Computed values

## Lu$_{3}$SiSe$_{2}$ in P$\bar{3}$m1, spin-orbit: if heavy
the Boltzmann equation for a metal (r2SCAN, scaled by Ziman's formula, with PBEsol's spin-orbit correction) results
electrical resistivity due to phonon scattering at 77 K in the Ziman approximation, using r2SCAN with any correction for spin-orbit interaction: 4.72 μΩ-cm

## MgIr$_{8}$Al$_{7}$ in R$\bar{3}$m
the Boltzmann equation for a metal (r2SCAN, scaled by Ziman's formula, with PBEsol's spin-orbit correction) results
electrical resistivity due to phonon scattering at 77 K in the Ziman approximation, using r2SCAN with any correction for spin-orbit interaction: 0.28 μΩ-cm

## Ta$_{3}$B$_{4}$ in Immm, spin-orbit: if heavy
the Boltzmann equation for a metal (r2SCAN, scaled by Ziman's formula, with PBEsol's spin-orbit correction) results
electrical resistivity due to phonon scattering at 77 K in the Ziman approximation, using r2SCAN with any correction for spin-orbit interaction: 1.19 μΩ-cm

## Pt$_{2}$TeSe$_{2}$ in R$\bar{3}$m, spin-orbit: if heavy
the Boltzmann equation for a metal (r2SCAN, scaled by Ziman's formula, with PBEsol's spin-orbit correction) results
electrical resistivity due to phonon scattering at 77 K in the Ziman approximation, using r2SCAN with any correction for spin-orbit interaction: 10.01 μΩ-cm

## YSnGe in Cmcm, spin-orbit: if heavy
the Boltzmann equation for a metal (r2SCAN, scaled by Ziman's formula, with PBEsol's spin-orbit correction) results
electrical resistivity due to phonon scattering at 77 K in the Ziman approximation, using r2SCAN with any correction for spin-orbit interaction: 3.55 μΩ-cm

## Ac$_{2}$MgCd$_{3}$Al$_{4}$ in C222, spin-orbit: if heavy
the Boltzmann equation for a metal (r2SCAN, scaled by Ziman's formula, with PBEsol's spin-orbit correction) results
electrical resistivity due to phonon scattering at 77 K in the Ziman approximation, using r2SCAN with any correction for spin-orbit interaction: 2.74 μΩ-cm

## OsIrAl2 in Fm-3m, spin-orbit: if heavy
the Boltzmann equation for a metal (r2SCAN, scaled by Ziman's formula, with PBEsol's spin-orbit correction) results
electrical resistivity due to phonon scattering at 77 K in the Ziman approximation, using r2SCAN with any correction for spin-orbit interaction: 1.05 μΩ-cm

## Lu$_{3}$HfN$_{4}$ in Pm$\bar{3}$m, spin-orbit: if heavy
the Boltzmann equation for a metal (r2SCAN, scaled by Ziman's formula, with PBEsol's spin-orbit correction) results
electrical resistivity due to phonon scattering at 77 K in the Ziman approximation, using r2SCAN with any correction for spin-orbit interaction: 1.85 μΩ-cm

## TaMo$_{3}$ in Fm$\bar{3}$m, spin-orbit: if heavy
the Boltzmann equation for a metal (r2SCAN, scaled by Ziman's formula, with PBEsol's spin-orbit correction) results
electrical resistivity due to phonon scattering at 77 K in the Ziman approximation, using r2SCAN with any correction for spin-orbit interaction: 0.69 μΩ-cm

## ScSbTe in P4/nmm, spin-orbit: if heavy
the Boltzmann equation for a metal (r2SCAN, scaled by Ziman's formula, with PBEsol's spin-orbit correction) results
electrical resistivity due to phonon scattering at 77 K in the Ziman approximation, using r2SCAN with any correction for spin-orbit interaction: 4.83 μΩ-cm

## Zr$_{3}$C$_{2}$Te in P6$_{3}$/mmc, spin-orbit: if heavy
the Boltzmann equation for a metal (r2SCAN, scaled by Ziman's formula, with PBEsol's spin-orbit correction) results
electrical resistivity due to phonon scattering at 77 K in the Ziman approximation, using r2SCAN with any correction for spin-orbit interaction: 2.03 μΩ-cm

## Cs$_{2}$Au$_{5}$In$_{8}$ in P3m1, spin-orbit: if heavy
the Boltzmann equation for a metal (r2SCAN, scaled by Ziman's formula, with PBEsol's spin-orbit correction) results
electrical resistivity due to phonon scattering at 77 K in the Ziman approximation, using r2SCAN with any correction for spin-orbit interaction: 7.96 μΩ-cm

## Sc4RhPt3 in Im-3m, spin-orbit: if heavy
the Boltzmann equation for a metal (r2SCAN, scaled by Ziman's formula, with PBEsol's spin-orbit correction) results
electrical resistivity due to phonon scattering at 77 K in the Ziman approximation, using r2SCAN with any correction for spin-orbit interaction: 3.44 μΩ-cm

## SrZrSb in P4/nmm, spin-orbit: if heavy
the Boltzmann equation for a metal (r2SCAN, scaled by Ziman's formula, with PBEsol's spin-orbit correction) results
electrical resistivity due to phonon scattering at 77 K in the Ziman approximation, using r2SCAN with any correction for spin-orbit interaction: 6.04 μΩ-cm

## In$_{3}$AsTe$_{2}$ in P$\bar{3}$m1, spin-orbit: if heavy
the Boltzmann equation for a metal (r2SCAN, scaled by Ziman's formula, with PBEsol's spin-orbit correction) results
electrical resistivity due to phonon scattering at 77 K in the Ziman approximation, using r2SCAN with any correction for spin-orbit interaction: 3.18 μΩ-cm

## Hf$_{2}$InP in P6$_{3}$/mmc, spin-orbit: if heavy
the Boltzmann equation for a metal (r2SCAN, scaled by Ziman's formula, with PBEsol's spin-orbit correction) results
electrical resistivity due to phonon scattering at 77 K in the Ziman approximation, using r2SCAN with any correction for spin-orbit interaction: 6.13 μΩ-cm